First-principles data

anatase TiO<sub>2</sub> co-doped with 1 N substituting for O and 1 interstitial H per 16 formula units, lowest-energy config. found, stress = 0, SG Pm, ideal anatase axes a ≤ b | DFT (LDA) (remark: not checked against measurements; includes local shifts around the defects) | mean Ti polar displacement along the a axis: 0.013 Å | average polar displacement of Ti along b: 0.000 Å | c component of the average Ti polar displacement: 0.002 Å | formal-charge ionic polarization: 2.3 μC/cm2
rutile-type TiO<sub>2</sub> with 2 substitutional Ga on the Ti sublattice and 1 vacancy on the O sublattice per 8-formula-unit cell, (110) film, biaxial strain ε = 0%, minimum-energy configuration among those sampled, Cm space group, ideal rutile coordinates with a ≤ b | DFT (LDA) (remark: not checked against measurements; functionals disagree on whether it's polar; for one orientation of the dopants; undoped rutile TiO2 comes out much too soft; includes local shifts around the defects) | mean Ti polar displacement along the a axis: 0.058 Å | average polar displacement of Ti along b: 0.058 Å | c component of the average Ti polar displacement: 0.071 Å | formal-charge ionic polarization: 12.1 μC/cm2
anatase TiO2 with 1 Sr for Ti and 2 Ta for Ti in 8 formula units, lowest arrangement found, stress-free, space group P1, the ideal anatase cell's axes a ≤ b | r²SCAN+rVV10 (remark: not checked against measurements; includes local shifts around the defects) | mean Ti polar displacement along the a axis: 0.007 Å | average polar displacement of Ti along b: 0.003 Å | c component of the average Ti polar displacement: 0.086 Å
perovskite SrTiO3, (110) film clamped to the lattice of SrNbO3, space group Cc, pseudocubic axes a ≤ b | DFT-PBEsol (remark: not checked against measurements; omits the quantum motion that keeps real SrTiO3 non-polar) | mean Ti polar displacement along the a axis: 0.090 Å | average polar displacement of Ti along b: 0.090 Å | c component of the average Ti polar displacement: 0.140 Å
rutile TiO2 with 1 Al for Ti and 1 interstitial Li in 16 formula units, lowest arrangement found, stress-free, space group Cm, the ideal rutile cell's axes a ≤ b | DFT (LDA) (remark: not checked against measurements; the rutile cell can't hold a distortion that may lower it; undoped rutile TiO2 comes out much too soft; includes local shifts around the defects) | mean Ti polar displacement along the a axis: 0.007 Å | average polar displacement of Ti along b: 0.007 Å | c component of the average Ti polar displacement: 0.000 Å | formal-charge ionic polarization: 2.0 μC/cm2
rutile-type TiO<sub>2</sub> with 2 substitutional Al on the Ti sublattice and 1 vacancy on the O sublattice per 16-formula-unit cell, (110) film with 50% of its lattice mismatch to IrO<sub>2</sub> taken up as strain, most stable arrangement identified, monoclinic Cm, axes as in ideal rutile, taking a ≤ b | DFT-PBEsol (remark: not checked against measurements; the rutile cell can't hold a distortion that may lower it; for one orientation of the dopants; undoped rutile TiO2 comes out much too soft; includes local shifts around the defects) | mean Ti polar displacement along the a axis: 0.041 Å | average polar displacement of Ti along b: 0.041 Å | c component of the average Ti polar displacement: 0.094 Å
Ba-substituted perovskite SrTiO<sub>3</sub> (1 Ba on Sr sites per 4 formula units), (001) film at +1% biaxial strain, space group Pmm2, pseudocubic axes a ≤ b | r²SCAN+rVV10 (remark: not checked against measurements; for one orientation of the dopants; omits the quantum motion that keeps real SrTiO3 non-polar; includes local shifts around the defects) | mean Ti polar displacement along the a axis: 0.098 Å | average polar displacement of Ti along b: 0.098 Å | c component of the average Ti polar displacement: 0.000 Å
(La, Sb) co-doped rutile TiO<sub>2</sub> with 1 La and 1 Sb on Ti sites in 8 formula units, most stable ordering identified (C2), optimized at zero stress, undistorted rutile axes labeled so that a ≤ b | r²SCAN+rVV10 (remark: not checked against measurements; the rutile cell is partly reconstructed; functionals give different forms of the rutile cell; undoped rutile TiO2 comes out much too soft; includes local shifts around the defects) | mean Ti polar displacement along the a axis: 0.008 Å | average polar displacement of Ti along b: 0.008 Å | c component of the average Ti polar displacement: 0.000 Å